| Crystal | Case | Functional | Remark | Result |
|---|---|---|---|---|
| α-cristobalite SiO2(101) with 4.9 single silanols per nm² | band of the symmetric Si-C stretch of CH3 bonded to Si (one mode per cell) at the reacting site after the step Hf-O-H* + SiMe3(NMe2) → Hf-O-SiMe3* + HNMe2 (earlier: HfCl4 binds at O-H and loses Cl as HCl, then H2O replaces the grafted group's Cl with OH, releasing HCl (three times)), 1.6 nm² cell | PBEsol | another conformer than in r2SCAN+rVV10; the product may have lower forms | average length of the stretching bonds 1.868 Å |
| dimerized Ge(100)-(2×1) slab with one Ge–SH and one Ge–H bond per dimer (all Ge–SH on the same side of the row) | band of the antisymmetric C-H stretch of CH3 bonded to N (the lower in wavenumber of 2 such; 9 modes per cell) at the reacting site after the step S-H* + Hf(NMe2)4 → S-Hf(NMe2)3* + HNMe2, lateral cell size 1.3 nm² | PBEsol | the product may have lower forms | average length of the stretching bonds 1.112 Å |
| bare Mo(110) | band of the symmetric Mo-N stretch of NH bonded to C and two Mo (mixed with the skeletal bend at C bonded to two C, Mo and N; one mode per cell) at the reacting site after the step aniline → NHPh* + H* (aniline dissociates at a bond to H), 1.1 nm² cell | PBEsol | the product may have lower forms | average length of the stretching bonds 2.209 Å |
| hydroxylated bixbyite In2O3(111) slab carrying 3.4 bridge-bonded OH per nm² | band of the symmetric Hf-Cl stretch of Cl bonded to Hf (mixed with the antisymmetric In-O stretch of OH bonded to three In; one mode per cell) at the reacting site after the step O-H* + HfCl4 → O-HfCl3* + HCl, lateral cell size 1.8 nm² | r2SCAN+rVV10 | the product may have lower forms | average length of the stretching bonds 2.402 Å; longitudinal Cartesian force constant between the bonded atoms 10.0 eV/Å² |
| amorphous InGaZnO4 surface model (OH coverage = 6.9 nm⁻²) | band of the Si-O stretch of O bonded to Ga and Si (mixed with the Si-O stretch of OH bonded to Si; one mode per cell) at the reacting site after the step O-Si(SiCl3)Cl2* + H2O → O-Si(SiCl3)Cl(OH)* + HCl (earlier: Si2Cl6 binds at O-H and loses Cl as HCl; SiCl3 = trichlorosilyl), lateral cell size 1.2 nm² | r2SCAN+rVV10 | one small patch, and a learned potential made the glass; the product may have lower forms | average length of the stretching bonds 1.599 Å; longitudinal Cartesian force constant between the bonded atoms 31.5 eV/Å²; relative weight of the specified vibration in the band 65 % |
| β-Si3N4(0001) surface terminated with 6.0 NH2 and 6.0 NH per nm² | band of the symmetric C-H stretch of CH2 bonded to two C (one mode per cell) at the reacting site after the step N-H* + Si(nPr)(OMe)3 → N-Si(nPr)(OMe)2* + MeOH, lateral cell size 1.5 nm² | rev-vdW-DF2 | the product may have lower forms | average length of the stretching bonds 1.105 Å |
| otherwise H-covered Si(111) | band of the Si-Si stretch of SiH2 bonded to Cl and Si (mixed with the motion of the slab's own bonds; one mode per cell) at the reacting site after the step SiH2Cl2(g) → SiH2Cl* + Cl* (at two neighbouring top atoms (bare Si and bare Si)), 1.2 nm² cell | PBEsol | the product may have lower forms | average length of the stretching bonds 2.354 Å |
| amorphous Ta2O5 with 4.7 OH per nm² | band of the Ta-O stretch of OH bonded to Ta (the lower in wavenumber of 2 such; one mode per cell), 1.3 nm² cell | r2SCAN+rVV10 | one small patch, and a learned potential made the glass | average length of the stretching bonds 1.977 Å; longitudinal Cartesian force constant between the bonded atoms 13.7 eV/Å² |
| hydroxylated monoclinic HfO2(001), with 7.6 bridging OH per nm² | band of the O-H stretch of hydrogen-bonded OH bonded to two Hf (the highest in wavenumber of 3 such; one mode per cell) at the reacting site before the step O-H* + (O)2HfCl2* → (O)3HfCl* + HCl (earlier: HfCl4 binds at O-H and loses Cl as HCl, then the grafted group loses Cl as HCl to another O-H; one surface proton had also moved), 1.1 nm² cell | r2SCAN+rVV10 | - | average length of the stretching bonds 0.985 Å; longitudinal Cartesian force constant between the bonded atoms 38.8 eV/Å²; H···O hydrogen bond distance 1.88 Å |
| pristine Al(111) | band of the Al-Si stretch of Si bonded to Al and three C (mixed with the motion of the slab's own bonds; one mode per cell) at the reacting site after the step SiMe3(NMe2) → SiMe3* + NMe2*, lateral cell size 1.1 nm² | PBEsol | the product may have lower forms | average length of the stretching bonds 2.541 Å |
| pristine W(110) | band of the W-C stretch of CH bonded to two C and W (mixed with the symmetric W-C stretch of CH bonded to two C and two W; C-C stretch of CH bonded to two C and W; the lower in wavenumber of 2 such; one mode per cell) at the reacting site after the step RuCp2 → Ru(C5H5)* + C5H5*, lateral cell size 1.1 nm² | rev-vdW-DF2 | the product may have lower forms | average length of the stretching bonds 2.161 Å |
| Ru(0001) with hcp-site O at one-quarter-monolayer coverage in a (2×2) arrangement | band of the antisymmetric C-H stretch of CH3 bonded to N (mixed with the C-H stretch of CH3 bonded to N; the 3rd highest in wavenumber of 3 such; 2 modes per cell) at the reacting site after the step Hf(NMe2)4 → Hf(NMe2)3* + NMe2*, lateral cell size 1.0 nm² | rev-vdW-DF2 | the product may have lower forms | average length of the stretching bonds 1.112 Å |
| OH/H-terminated AlN(10-10) (one OH on each surface Al, one H on each surface N) | band of the antisymmetric Al-N stretch of NH bonded to three Al (one mode per cell) at the reacting site after the step O-H* + HfCl4 → O-HfCl3* + HCl, lateral cell size 0.9 nm² | r2SCAN+rVV10 | the product may have lower forms | average length of the stretching bonds 1.879 Å; longitudinal Cartesian force constant between the bonded atoms 10.0 eV/Å² |
| bare GaAs(110) | band of the antisymmetric C-H stretch of CH3 bonded to N (the lower in wavenumber of 2 such; 2 modes per cell) at the reacting site after the step SiMe3(NMe2) → SiMe3* + NMe2*, 1.4 nm² cell | rev-vdW-DF2 | the product may have lower forms | average length of the stretching bonds 1.112 Å |
| bare Rh(111) | band of the C-O stretch of CO bonded to three Rh (one mode per cell) at the reacting site after the step Ni(CO)4 → Ni(CO)3* + CO*, 1.0 nm² cell | rev-vdW-DF2 | the product may have lower forms | average length of the stretching bonds 1.193 Å |